Calculated properties

Compound; System; Theory; Remark; Ideal coercive field from the steepest point of the switching energy profile, forward [MV/cm]; Backward-switching intrinsic E_c, from the steepest gradient of the energy–polarization path [MV/cm]
Pca2₁ HfO2 with 3.12% Be on cation sites, compensated by vacancies on 1.56% of O sites; (001)-oriented film at 0% epitaxial strain, biaxial, one Hf31BeO63 special quasirandom structure, uniform switching through the Pbcm phase, oxygen ions passing through the cation planes; DFT-LDA; "the same calculation in r2SCAN+rVV10 missed its lab check; real films switch at far lower fields"; 26.4; 17.4
polar Pca2₁ phase of ZrO2 with 3.12 cat.% Sc and 3.12 cat.% V; zero external stress, single Zr30ScVO64 SQS cell, concerted ferroelectric switching by O migration across the cation layers via Pbcm; DFT-LDA; "the same calculation in r2SCAN+rVV10 missed its lab check; real films switch at far lower fields"; 13.3; 13.4
wurtzite AlN with Ca on 16.7% of the cation sites and Zr on 16.7% of the cation sites; (0001) film at +1% biaxial strain, one quasi-random Al32Ca8Zr8N48 cell, uniform polarization reversal through the layered hexagonal structure; r2SCAN+rVV10; "this method missed its lab check; real films switch at far lower fields"; 23.7; 23.9
polar Pca2₁ phase of ZrO2 with 3.12 cat.% Ge and 3.12 cat.% Sn; zero stress, single Zr30GeSnO64 SQS cell, homogeneous polarization switching with polar and spacer layers interchanged; DFT-LDA; "the same calculation in r2SCAN+rVV10 missed its lab check; real films switch at far lower fields"; 8.3; 8.2
polar orthorhombic (Pca21) Hf0.75Zr0.25O2 with Ti on 3.12% of the cation sites; stress-free, one quasi-random Hf23Zr8TiO64 cell, uniform polarization reversal with oxygen crossing the cation planes, through Pbcm; r²SCAN; "the same calculation in r2SCAN+rVV10 missed its lab check; real films switch at far lower fields"; 16.6; 16.7
polar orthorhombic (Pca21) Hf0.5Zr0.5O2 with Ba on 6.25% of the cation sites and compensating vacancies on 3.12% of the O sites; (111) film at 0% biaxial strain, one quasi-random Hf15Zr15Ba2O62 cell, uniform polarization reversal with oxygen crossing the cation planes, through Pbcm; GGA-PBEsol; "the same calculation in r2SCAN+rVV10 missed its lab check; real films switch at far lower fields"; 18.2; 16.0
(Ga, Lu)-codoped w-AlN with Ga on 4.17% and Lu on 4.17% of cation sites; 0 GPa, one Al44Ga2Lu2N48 quasirandom supercell, spatially uniform +P to −P switching through P6_3/mmc; r2SCAN+rVV10; "this method missed its lab check; real films switch at far lower fields"; 31.0; 30.9
wurtzite AlN with Mg on 16.7% of the cation sites and Ti on 16.7% of the cation sites; (0001) film at -3% biaxial strain, one quasi-random Al32Mg8Ti8N48 cell, uniform polarization reversal through the layered hexagonal structure; r²SCAN; "the same calculation in r2SCAN+rVV10 missed its lab check; real films switch at far lower fields"; 40.6; 39.3
wz-AlN with Zr and compensating vacancies on 6.25% and 2.08% of the cation lattice sites, respectively; (0001)-oriented film at +2% epitaxial strain, biaxial, one Al44Zr3N48 special quasirandom structure, uniform switching through the hexagonal layered (h-BN-type) phase; r2SCAN+rVV10; "this method missed its lab check; real films switch at far lower fields"; 22.0; 22.1
polar Pca2₁ phase of HfO2 with 6.25 cat.% Sc and 3.12 cat.% Mo; fully relaxed, one Hf29Sc2MoO64 SQS, uniform switching through the tetragonal P4_2/nmc structure; r²SCAN; "the same calculation in r2SCAN+rVV10 missed its lab check; real films switch at far lower fields"; 14.7; 16.3
wurtzite GaN with Zn on 16.7% of the cation sites and Si on 16.7% of the cation sites; (0001) film at +2% biaxial strain, one quasi-random Ga32Zn8Si8N48 cell, uniform polarization reversal through the layered hexagonal structure; GGA-PBEsol; "the same calculation in r2SCAN+rVV10 missed its lab check; real films switch at far lower fields"; 37.7; 37.6
polar Pca2₁ phase of ZrO2 with 9.38 cat.% La and 9.38 cat.% V; zero external stress, single Zr26La3V3O64 SQS cell, concerted ferroelectric switching by O migration across the cation layers via Pbcm; GGA-PBEsol; "the same calculation in r2SCAN+rVV10 missed its lab check; the polar phase is strongly distorted; real films switch at far lower fields"; 20.0; 13.1
Pca2₁ ZrO2 with 6.25% Ga on cation sites, compensated by vacancies on 1.56% of O sites; (111)-oriented film at 0% epitaxial strain, biaxial, one Zr30Ga2O63 special quasirandom structure, uniform switching through the Pbcm phase, oxygen ions passing through the cation planes; r2SCAN+rVV10; "this method missed its lab check; real films switch at far lower fields"; 14.5; 13.3
polar orthorhombic (Pca21) ZrO2 with Lu on 6.25% of the cation sites and compensating vacancies on 1.56% of the O sites; (111) film at 0% biaxial strain, one quasi-random Zr30Lu2O63 cell, uniform polarization reversal through the tetragonal structure; r²SCAN; "the same calculation in r2SCAN+rVV10 missed its lab check; real films switch at far lower fields"; 8.0; 7.1
polar orthorhombic (Pca21) Hf0.25Zr0.75O2 with Sc on 12.5% of the cation sites and compensating vacancies on 3.12% of the O sites; stress-free, one quasi-random Zr21Hf7Sc4O62 cell, uniform polarization reversal with the polar and spacer layers swapping roles; r²SCAN; "the same calculation in r2SCAN+rVV10 missed its lab check; real films switch at far lower fields"; 6.7; 2.7
wurtzite AlN with Be on 12.5% of the cation sites and Ge on 12.5% of the cation sites; stress-free, one quasi-random Al36Be6Ge6N48 cell, uniform polarization reversal through the layered hexagonal structure; DFT-LDA; "the same calculation in r2SCAN+rVV10 missed its lab check; real films switch at far lower fields"; 29.8; 29.6
(Zn, Ti)-codoped w-AlN with Zn on 8.33% and Ti on 8.33% of cation sites; (0001)-oriented film at +2% epitaxial strain, biaxial, one Al40Zn4Ti4N48 special quasirandom structure, uniform switching through the hexagonal layered (h-BN-type) phase; r²SCAN; "the same calculation in r2SCAN+rVV10 missed its lab check; real films switch at far lower fields"; 23.6; 22.9
wurtzite ZnO with Na on 8.33% of the cation sites and compensating vacancies on 4.17% of the O sites; stress-free, one quasi-random Zn44Na4O46 cell, uniform polarization reversal through the layered hexagonal structure; GGA-PBEsol; "the same calculation in r2SCAN+rVV10 missed its lab check; real films switch at far lower fields"; 18.1; 18.2
polar Pca2₁ phase of HfO2 with 6.25 cat.% Y and 6.25 cat.% Nb; (001)-oriented film at +2% epitaxial strain, biaxial, one Hf28Y2Nb2O64 special quasirandom structure, uniform switching through the Pbcm phase, oxygen ions passing through the cation planes; DFT-LDA; "the same calculation in r2SCAN+rVV10 missed its lab check; real films switch at far lower fields"; 16.4; 16.5
(Mg, Hf)-codoped w-GaN with Mg on 16.7% and Hf on 16.7% of cation sites; (0001)-oriented film at 0% epitaxial strain, biaxial, one Ga32Mg8Hf8N48 special quasirandom structure, uniform switching through the hexagonal layered (h-BN-type) phase; r2SCAN+rVV10; "this method missed its lab check; real films switch at far lower fields"; 27.6; 27.9
polar Pca2₁ phase of HfO2 with 6.25 cat.% Sr and 12.5 cat.% Nb; fully relaxed, one Hf26Nb4Sr2O64 SQS, uniform switching through the tetragonal P4_2/nmc structure; r²SCAN; "the same calculation in r2SCAN+rVV10 missed its lab check; the tetragonal structure is distorted; real films switch at far lower fields"; 12.2; 15.9
polar orthorhombic (Pca21) Hf0.5Zr0.5O2 with N on 3.12% of the anion sites and compensating vacancies on 1.56% of the O sites; (111)-oriented film at 0% epitaxial strain, biaxial, one Hf16Zr16O61N2 special quasirandom structure, uniform switching through the Pbcm phase, oxygen ions passing through the cation planes; r²SCAN; "the same calculation in r2SCAN+rVV10 missed its lab check; real films switch at far lower fields"; 18.6; 17.5
wurtzite-structure ZnO with 25% of its cation sites occupied by Ca; (0001)-oriented film at 0% epitaxial strain, biaxial, one Zn36Ca12O48 special quasirandom structure, uniform switching through the hexagonal layered (h-BN-type) phase; r²SCAN; "the same calculation in r2SCAN+rVV10 missed its lab check; real films switch at far lower fields"; 20.3; 19.8
Pca2₁ HfO2 with 6.25% Sc on cation sites, compensated by vacancies on 1.56% of O sites; biaxially strained (+1%) (111) film, single Hf30Sc2O63 SQS, coherent polarization reversal through the tetragonal structure; r2SCAN+rVV10; "this method missed its lab check; the tetragonal structure is distorted; real films switch at far lower fields"; 15.5; 14.6